First-principles data

At the r²SCAN level, Y3Ga12Al (space group P4/mmm) shows an imaginary part of the interband dielectric function at 3 eV of 13 and an imaginary part of the interband dielectric function at 5 eV of 5.0.
At the r²SCAN level, Sr2AuZn2 (space group Amm2) shows an imaginary part of the interband dielectric function at 0.5 eV of 65, an imaginary part of the interband dielectric function at 0.75 eV of 36, an imaginary part of the interband dielectric function at 1 eV of 25, an imaginary part of the interband dielectric function at 1.25 eV of 17, an imaginary part of the interband dielectric function at 1.5 eV of 13 and an imaginary part of the interband dielectric function at 2 eV of 7.1.
At the r²SCAN+rVV10 level, NaAuTe (space group P63/mmc) shows an imaginary part of the interband dielectric function at 0.5 eV of 16, an imaginary part of the interband dielectric function at 0.75 eV of 11, an imaginary part of the interband dielectric function at 1 eV of 7.0, an imaginary part of the interband dielectric function at 1.25 eV of 5.6, an imaginary part of the interband dielectric function at 1.5 eV of 4.8 and an imaginary part of the interband dielectric function at 2 eV of 4.2.
According to r²SCAN, Sr2NiPtN (space group P4/mmm) has an imaginary part of the interband dielectric function at 3 eV of 10 and an imaginary part of the interband dielectric function at 5 eV of 3.7.
According to r²SCAN, RbHg2 (space group Imma) has an imaginary part of the interband dielectric function at 3 eV of 11 and an imaginary part of the interband dielectric function at 5 eV of 2.7.
At the r²SCAN+rVV10 level, Y5BiSe4 (space group C2/m) shows an imaginary part of the interband dielectric function at 0.5 eV of 66, an imaginary part of the interband dielectric function at 0.75 eV of 20, an imaginary part of the interband dielectric function at 1 eV of 8.5, an imaginary part of the interband dielectric function at 1.25 eV of 4.9, an imaginary part of the interband dielectric function at 1.5 eV of 3.7 and an imaginary part of the interband dielectric function at 2 eV of 3.2.
According to r²SCAN, WFe2B4 (space group Immm) has an imaginary part of the interband dielectric function at 0.5 eV of 57, an imaginary part of the interband dielectric function at 0.75 eV of 40, an imaginary part of the interband dielectric function at 1 eV of 36, an imaginary part of the interband dielectric function at 1.25 eV of 30, an imaginary part of the interband dielectric function at 1.5 eV of 26 and an imaginary part of the interband dielectric function at 2 eV of 25.
At the r²SCAN level, LaPd3Ga (space group Imma) shows an imaginary part of the interband dielectric function at 0.5 eV of 71, an imaginary part of the interband dielectric function at 0.75 eV of 52, an imaginary part of the interband dielectric function at 1 eV of 30, an imaginary part of the interband dielectric function at 1.25 eV of 25, an imaginary part of the interband dielectric function at 1.5 eV of 22 and an imaginary part of the interband dielectric function at 2 eV of 19.
At the r²SCAN level, Mg2Ni21P6 (space group Fm-3m) shows an imaginary part of the interband dielectric function at 3 eV of 13 and an imaginary part of the interband dielectric function at 5 eV of 6.7.
At the r²SCAN level, CaZn11Al (space group C2/m) shows an imaginary part of the interband dielectric function at 0.5 eV of 99, an imaginary part of the interband dielectric function at 0.75 eV of 81, an imaginary part of the interband dielectric function at 1 eV of 68, an imaginary part of the interband dielectric function at 1.25 eV of 53, an imaginary part of the interband dielectric function at 1.5 eV of 48 and an imaginary part of the interband dielectric function at 2 eV of 35.
At the r²SCAN level, Ca3Au2In (space group P4/mmm) shows an imaginary part of the interband dielectric function at 0.5 eV of 58, an imaginary part of the interband dielectric function at 0.75 eV of 35, an imaginary part of the interband dielectric function at 1 eV of 20, an imaginary part of the interband dielectric function at 1.25 eV of 13, an imaginary part of the interband dielectric function at 1.5 eV of 6.0 and an imaginary part of the interband dielectric function at 2 eV of 4.6.
At the r²SCAN level, MgZrAs (space group P4/nmm) shows an imaginary part of the interband dielectric function at 0.5 eV of 8.4, an imaginary part of the interband dielectric function at 0.75 eV of 8.2, an imaginary part of the interband dielectric function at 1 eV of 8.7, an imaginary part of the interband dielectric function at 1.25 eV of 10, an imaginary part of the interband dielectric function at 1.5 eV of 15 and an imaginary part of the interband dielectric function at 2 eV of 12.
At the r²SCAN level, Hf4AuGa3 (space group Pmm2) shows an imaginary part of the interband dielectric function at 0.5 eV of 55, an imaginary part of the interband dielectric function at 0.75 eV of 46, an imaginary part of the interband dielectric function at 1 eV of 33, an imaginary part of the interband dielectric function at 1.25 eV of 24, an imaginary part of the interband dielectric function at 1.5 eV of 18 and an imaginary part of the interband dielectric function at 2 eV of 14.
According to r²SCAN+rVV10, La4BiPS2 (space group P2/m) has an imaginary part of the interband dielectric function at 0.5 eV of 20, an imaginary part of the interband dielectric function at 0.75 eV of 9.3, an imaginary part of the interband dielectric function at 1 eV of 5.6, an imaginary part of the interband dielectric function at 1.25 eV of 3.4, an imaginary part of the interband dielectric function at 1.5 eV of 2.5 and an imaginary part of the interband dielectric function at 2 eV of 4.3.
At the r²SCAN level, RuPd2In3 (space group P4/mmm) shows an imaginary part of the interband dielectric function at 3 eV of 9.2 and an imaginary part of the interband dielectric function at 5 eV of 8.1.
At the r²SCAN level, ScPdCuSn (space group F-43m) shows an imaginary part of the interband dielectric function at 3 eV of 11 and an imaginary part of the interband dielectric function at 5 eV of 12.
At the r²SCAN level, Rb2PaWO6 (space group Fm-3m) shows an imaginary part of the interband dielectric function at 3 eV of 0.00 and an imaginary part of the interband dielectric function at 5 eV of 6.9.
According to r²SCAN, Ba4Zn3In (space group I4/mmm) has an imaginary part of the interband dielectric function at 0.5 eV of 57, an imaginary part of the interband dielectric function at 0.75 eV of 34, an imaginary part of the interband dielectric function at 1 eV of 25, an imaginary part of the interband dielectric function at 1.25 eV of 19, an imaginary part of the interband dielectric function at 1.5 eV of 13 and an imaginary part of the interband dielectric function at 2 eV of 13.
According to r²SCAN, Ba2PdGa10 (space group I4/mmm) has an imaginary part of the interband dielectric function at 3 eV of 18 and an imaginary part of the interband dielectric function at 5 eV of 5.8.
At the r²SCAN level, BaMgIn2Ga (space group I-4m2) shows an imaginary part of the interband dielectric function at 0.5 eV of 38, an imaginary part of the interband dielectric function at 0.75 eV of 33, an imaginary part of the interband dielectric function at 1 eV of 26, an imaginary part of the interband dielectric function at 1.25 eV of 24, an imaginary part of the interband dielectric function at 1.5 eV of 26 and an imaginary part of the interband dielectric function at 2 eV of 28.
At the r²SCAN level, Hf6NiSn2 (space group P-62m) shows an imaginary part of the interband dielectric function at 0.5 eV of 44, an imaginary part of the interband dielectric function at 0.75 eV of 27, an imaginary part of the interband dielectric function at 1 eV of 19, an imaginary part of the interband dielectric function at 1.25 eV of 18, an imaginary part of the interband dielectric function at 1.5 eV of 25 and an imaginary part of the interband dielectric function at 2 eV of 19.
According to r²SCAN, HfRu3Ga2 (space group P-3m1) has an imaginary part of the interband dielectric function at 0.5 eV of 56, an imaginary part of the interband dielectric function at 0.75 eV of 27, an imaginary part of the interband dielectric function at 1 eV of 16, an imaginary part of the interband dielectric function at 1.25 eV of 13, an imaginary part of the interband dielectric function at 1.5 eV of 13 and an imaginary part of the interband dielectric function at 2 eV of 18.
According to r²SCAN, Sc2AsS (space group R-3m) has an imaginary part of the interband dielectric function at 0.5 eV of 3.0, an imaginary part of the interband dielectric function at 0.75 eV of 1.0, an imaginary part of the interband dielectric function at 1 eV of 0.68, an imaginary part of the interband dielectric function at 1.25 eV of 0.94, an imaginary part of the interband dielectric function at 1.5 eV of 2.3 and an imaginary part of the interband dielectric function at 2 eV of 5.1.
According to r²SCAN+rVV10, Ca2RhB (space group R3m) has an imaginary part of the interband dielectric function at 0.5 eV of 68, an imaginary part of the interband dielectric function at 0.75 eV of 16, an imaginary part of the interband dielectric function at 1 eV of 7.4, an imaginary part of the interband dielectric function at 1.25 eV of 4.9, an imaginary part of the interband dielectric function at 1.5 eV of 7.4 and an imaginary part of the interband dielectric function at 2 eV of 13.
According to r²SCAN, Hf3ZrN (space group Pm-3m) has an imaginary part of the interband dielectric function at 3 eV of 17 and an imaginary part of the interband dielectric function at 5 eV of 6.9.
According to r²SCAN, Mn2Ni9Ga (space group P4/mmm) has an imaginary part of the interband dielectric function at 3 eV of 15 and an imaginary part of the interband dielectric function at 5 eV of 6.3.
At the r²SCAN level, Ti2Ir3Zn (space group P4/mmm) shows an imaginary part of the interband dielectric function at 3 eV of 23 and an imaginary part of the interband dielectric function at 5 eV of 14.
According to r²SCAN, ScRuSi (space group P-62m) has an imaginary part of the interband dielectric function at 0.5 eV of 5.5, an imaginary part of the interband dielectric function at 0.75 eV of 6.9, an imaginary part of the interband dielectric function at 1 eV of 28, an imaginary part of the interband dielectric function at 1.25 eV of 24, an imaginary part of the interband dielectric function at 1.5 eV of 23 and an imaginary part of the interband dielectric function at 2 eV of 24.
According to r²SCAN, Y2Ga9Sn (space group P4/mmm) has an imaginary part of the interband dielectric function at 3 eV of 11 and an imaginary part of the interband dielectric function at 5 eV of 4.0.
According to r²SCAN, Sc2NiIn (space group P4/mmm) has an imaginary part of the interband dielectric function at 3 eV of 15 and an imaginary part of the interband dielectric function at 5 eV of 9.8.
According to r²SCAN, Sc3OsC4 (space group C2/m) has an imaginary part of the interband dielectric function at 0.5 eV of 6.7, an imaginary part of the interband dielectric function at 0.75 eV of 11, an imaginary part of the interband dielectric function at 1 eV of 12, an imaginary part of the interband dielectric function at 1.25 eV of 13, an imaginary part of the interband dielectric function at 1.5 eV of 14 and an imaginary part of the interband dielectric function at 2 eV of 15.
At the r²SCAN level, VRh2Cu (space group P4/mmm) shows an imaginary part of the interband dielectric function at 0.5 eV of 42, an imaginary part of the interband dielectric function at 0.75 eV of 58, an imaginary part of the interband dielectric function at 1 eV of 62, an imaginary part of the interband dielectric function at 1.25 eV of 58, an imaginary part of the interband dielectric function at 1.5 eV of 54 and an imaginary part of the interband dielectric function at 2 eV of 49.